formula & system & method & remark & E$_B$(Hf 4f7/2) − E$_B$(substrate Hf 4f7/2) [eV] \\
\hline
clean ($\bar{1}$11) face of HfO$_2$ in the monoclinic phase & surface Hf atom (bonded to 6 O, and to O of the adsorbate; 1.4 Å below the adsorbate-free surface's top heavy atom; one of 3 alike) beside intact adsorbed dicobalt hexacarbonyl tert-butylacetylene, θ = 0.76 nm⁻² & PBEsol ΔSCF on r2SCAN+rVV10 geometries & its lab check passed, but had no case like this; at best metastable, as a reacted form is lower; less sure, as electrons probably drifted into a level that the hole pulls down; less sure for a transition metal in a compound & 0.09 \\